formula; case; theory; remark; minimum W–W bond length [Å]; maximum bond distance r_max(W–W) [Å]; d(W–Cl_ads) [Å]; d(W–Al_ads) [Å]
bare W(110); "surface W atom (bonded to 10 W, and to Cl and Al of the adsorbate; 0.1 Å above the adsorbate-free surface's top heavy atom; one of 2 alike) beside intact adsorbed AlCl3, coverage 0.88 per nm²"; r2SCAN+rVV10; at best metastable, as a reacted form is lower; 2.73; 3.24; 2.57; 2.94